[HISS] indium gallium zinc oxide [P2/m], Mn-on-Ga substitution, no cation disorder, net spin moment per supercell 3 μB in charge state +1 and 4 μB in charge state 0 (remark: such values missed their lab check): vertical emission energy for recombination of a conduction band electron with the defect in charge state +1 = 1.37 eV, vertical photoionisation energy for hole release from charge state +1 = 2.67 eV